Formula & Case & Method & Remark & Result \\
\hline
H-terminated Ge(111) (one H per surface Ge atom) & etch step (*Ge)SiH2Cl + HF(g) + H2O(g) → *GeH + H2O(g) + SiH2ClF(g) (HF breaking the last Si-Ge back bond, with H2O as the proton's relay), 1.25 nm² supercell & r2SCAN+rVV10 & - & change in the cell's outward dipole (after the step, with any gaseous product gone, from the surface before the step) 0.09 e Å \\
chlorine-passivated Si(100)-2×1 surface with one chlorine atom on each dimer atom & etch step (*Si)2(*SiCl)SiCl + ClF(g) → (*Si)2SiClF + *SiCl2 (ClF breaking the Si-Si dimer bond), 1.18 nm² supercell & r2SCAN+rVV10 & the molecule's second half may instead land elsewhere or escape & change in the cell's outward dipole (with the products adsorbed, from the surface before the step) 0.01 e Å \\
bare β-Ga2O3(010) & etch step PF3(g) → F (on 2 Ga) + PF2 (on 1 Ga and 1 O), with the surface's Ga-O parted (PF3 breaking its P-F bond), 1.37 nm² cell & r2SCAN+rVV10 & the saddle covers only a later part of the step; the surface is metastable, as it has a lower form & change in the cell's outward dipole (at the transition state, from the surface before the step) -0.10 e Å \\
α-cristobalite SiO2(101) surface with a coverage of 4.9 F/nm² & etch step (*O)3SiF + ClF3(g) → (*O)2SiF2 + *OClF2 (ClF3 breaking the Si-O back bond), 1.63 nm² supercell & r2SCAN+rVV10 & - & change in the cell's outward dipole (with the products adsorbed, from the surface before the step) -0.01 e Å \\
pristine (110) facet of InP & reaction As4(g) → As4* (adsorption of a growth species), 1.47 nm² surface cell & r2SCAN+rVV10 & - & change in the cell's outward dipole (with the molecule adsorbed, from the slab before adsorption) 0.20 e Å \\
bare wurtzite ZnO(10-10) & reaction SiH2Cl2 → SiH2Cl* + Cl* (dissociative adsorption), 1.34 nm² surface cell & r2SCAN+rVV10 & the path is probably at a poor site & change in the cell's outward dipole (with the products adsorbed, from the surface before the step) -0.09 e Å \\
Si0.5Ge0.5(100)-(2×1), with one H on each dimer atom & etch step Cl2(g) → Cl (on a further Ge) + Cl (on a further Si), with the surface's Si-Ge parted (the first reaction of Cl2 near the Ge-Si back bond of (*Ge)(*Si)(*SiH)GeH), at a site with one Ge that starts bonded to H at 1.54, Si at 2.40, Si at 2.46 and Ge at 2.44 Å, 1.22 nm² cell & r2SCAN+rVV10 & one random arrangement of the alloy & change in the cell's outward dipole (at the transition state, from the surface before the step) -0.57 e Å; Hirshfeld charge of the reacting Ge atom (at the transition state) 0.05 e; change in the cell's outward dipole (with the products adsorbed, from the surface before the step) -0.27 e Å \\